Computed values

Calculations on an ordered monolayer of the thiol C2H6S (R-SH → RS* + H*, R = ethyl, H* on a surface anion) on bare AlN(10-10) (3.24 molecules per nm², 1 per cell) with rev-vdW-DF2 (remark: this kind of calculation missed its lab check; such changes were mostly too negative) yield a change in work function on coating (the step in the vacuum level, with no band bending) of -0.89 eV. With rev-vdW-DF2, we obtain for an ordered monolayer of the amine C4H11N (R-NH2 → RNH2*, R = butyl) on clean TiN(100) (4.48 molecules per nm², 2 per cell) (remark: this kind of calculation missed its lab check; such changes were mostly too negative; its size may be too small, as electrons can leak through the layer) a change in work function on coating of -1.47 eV. With rev-vdW-DF2, we obtain for an ordered monolayer of the carboxylic acid C3H6O2 (R-COOH → RCOO* + ½ H2, R = ethyl) on clean Ni(111) single-crystal surface (5.5 molecules per nm², 2 per cell) (remark: this kind of calculation missed its lab check; such changes were mostly too negative) a change in work function on coating of -1.50 eV. With BEEF-vdW on rev-vdW-DF2 geometries, we obtain for an ordered monolayer of the phosphonic acid C4H11O3P (R-PO(OH)2 → RPO3H* + H*, R = butyl, H* on a surface anion) on bare rutile SnO2(110) (3.11 molecules per nm², 2 per cell) (remark: this kind of calculation missed its lab check; sensitive to the slab's thickness; such changes were mostly too negative; a proton has passed between the heads, so the equation gives their average form) a change in work function on coating (the step in the vacuum level, with no band bending) of -1.52 eV. With BEEF-vdW on rev-vdW-DF2 geometries, we obtain for an ordered monolayer of the phosphonic acid C6H2F5O3P (R-PO(OH)2 → RPO3H* + H*, R = pentafluorophenyl, H* on a surface anion) on clean (0001) facet of α-phase Al2O3 (2.04 molecules per nm², 2 per cell) (remark: this kind of calculation missed its lab check; such changes were mostly too negative; protons moved, so the layer isn't quite the equation's product; includes a rearrangement of the surface) a change in work function on coating (the step in the vacuum level, with no band bending) of 1.17 eV. Calculations on an ordered monolayer of the carboxylic acid C7H5F9O2 (R-COOH → RCOO* + ½ H2, R = 1H,1H,2H,2H-perfluorohexyl) on bare Au(111) (3.43 molecules per nm², 1 per cell) with rev-vdW-DF2 (remark: this kind of calculation missed its lab check; such changes were mostly too negative; without the herringbone reconstruction) yield a change in work function on coating of 1.00 eV. Calculations on an ordered monolayer of the thiol C12H10S (R-SH → RS* + H*, R = biphenyl-4-yl, H* on a surface anion) on clean GaN(10-10) (2.43 molecules per nm², 2 per cell) with optB88-vdW on rev-vdW-DF2 geometries (remark: this kind of calculation missed its lab check; such changes were mostly too negative) yield a change in work function on coating (the step in the vacuum level, with no band bending) of -0.76 eV. Calculations on an ordered monolayer of the phosphonic acid C10H6F17O3P (R-PO(OH)2 → RPO3* + H2, R = 1H,1H,2H,2H-perfluorodecyl) on clean Pt(111) single-crystal surface (3 molecules per nm², 1 per cell) with optB88-vdW on rev-vdW-DF2 geometries (remark: this kind of calculation missed its lab check; such changes were mostly too negative; noisy by about 0.05 eV) yield a change in work function on coating of 0.63 eV.